Simulation summary

Nb2AuS6 [C2/m]
functional: r2SCAN+rVV10
total DOS at the Fermi energy calculated with SOC: 0.22 per eV per atom

Sc2ZrCu [P4/mmm], (100) surface, ending in half a plane of Sc over ZrCu
functional: r2SCAN meta-GGA
work function φ: 3.6 eV

YBiP2O8 [I-4m2], Bi_{Y} defect
functional: HSE06 hybrid DFT
remark: further charges may be stable
transition level (0/-4) above E_v: 4.82 eV
transition level (0/-4) below E_c: 1.42 eV

CoZnSr3O6 [C2/c], (001) slab, terminated by O over SrZn, from the bulk band edges
functional: r2SCAN+U
VBM depth below vacuum: 4.5 eV